Computed values

corundum (aluminum oxide), Ta_i, charge -1, spin 1, about C1 symmetry, nucleus: Ta with 5 O at 2.14 to 2.23 Å and 2 Al at 2.34 Å, part of the defect and with the most spin
functional: HSE
remark: transition-metal guests' couplings missed their lab check; this charge is never the stable one; the ground state is unsure; the orbital term is left out, and may be large; the isotropic part lacks core polarization; in a test radical the isotropic part was over 25% off the all-electron value
dipolar hyperfine coupling constant of ¹⁸¹Ta (T in A∥ = a_iso + 2T): -8.36 MHz